Computed values

| crystal | symmetry | system | functional | remark | result |
|---|---|---|---|---|---|
| cobalt metal (Co) | P63/mmc, No. 194 | (0001) cleavage through a layer of substitutional Fe on Co sites, 4.78 Fe atoms/nm² (1 per 4 primitive surface cells), charge-neutral supercell, cleaved between atomic layers 1.98 Å apart | r2SCAN+rVV10 on rescaled PBEsol geometries | not checked against measurements | ideal work of separation to form two relaxed surfaces 5.12 J/m2 |
| copper (Cu) | Fm-3m, No. 225 | (210) cleavage, fracture between adjacent planes of atoms initially 0.80 Å apart | r2SCAN+rVV10 on r2SCAN geometries | not checked against measurements | relaxed cleavage energy (sum over both faces, 1×1 cell) 4.41 J/m2; unrelaxed work of separation (both surfaces combined) 4.55 J/m2; maximum traction under rigid separation (estimated at the r2SCAN peak-traction opening) 24.6 GPa |
| Al | Fm-3m | cleavage through a sheet of Ge on Al sites in the (111) plane, 3.63 Ge per nm² or 1 per 4 primitive cells of the plane, neutral cell, cut between atomic planes 2.30 Å apart | r2SCAN+rVV10 on r2SCAN geometries | not checked against measurements | ideal work of separation to form two relaxed surfaces 1.973 J/m2 |